Calculated properties

With r²SCAN, we obtain for 237Np Mössbauer spectroscopy of NpMnRbBr6 (P-31c) a Np isomer shift δ (vs. NpAl2) of 28 mm/s.
With r2SCAN+rVV10, we obtain for 237Np Mössbauer spectroscopy of NpAcN2I (P21/m) a Np isomer shift δ (vs. NpAl2) of -13 mm/s.
With r²SCAN, we obtain for 237Np Mössbauer spectroscopy of NpInPb2Br8 (P2/m) a Np isomer shift δ (vs. NpAl2) of 30 mm/s.
With r²SCAN, we obtain for the 237Np Mössbauer spectrum of Li2CaNpCl8 (P-1) a Np isomer shift δ (vs. NpAl2) of -4 mm/s.
With r2SCAN+rVV10, we obtain for 237Np Mössbauer spectroscopy of Np3LiNa3Se8 (R-3m) a Np isomer shift δ (vs. NpAl2) of 0.00 mm/s.
Calculations on 237Np Mössbauer spectroscopy of Np2LiRbSe4 (Cmcm) with r2SCAN+rVV10 yield a Np isomer shift δ (vs. NpAl2) of 24 mm/s.
With r²SCAN, we obtain for 237Np Mössbauer spectroscopy of NpTlNa2Br6 (R3) a Np isomer shift δ (vs. NpAl2) of 29 mm/s.
Calculations on 237Np Mössbauer spectroscopy of NpHgPb2O8 (Cmmm) with r²SCAN yield a Np isomer shift δ (vs. NpAl2) of -59 mm/s.
With r2SCAN+rVV10, we obtain for 237Np Mössbauer spectroscopy of NpPrO2I2 (P4mm) a Np isomer shift δ (vs. NpAl2) of 24 mm/s.
With r²SCAN, we obtain for 237Np Mössbauer spectroscopy of NpYCa2N4 (P2/m) a Np isomer shift δ (vs. NpAl2) of -30 mm/s.
Calculations on the 237Np Mössbauer spectrum of RbNaNpF6 (P-31c) with r²SCAN yield a Np isomer shift δ (vs. NpAl2) of -7 mm/s.
With r²SCAN, we obtain for 237Np Mössbauer spectroscopy of NpAuPb2O8 (C2/m) a Np isomer shift δ (vs. NpAl2) of -58 mm/s.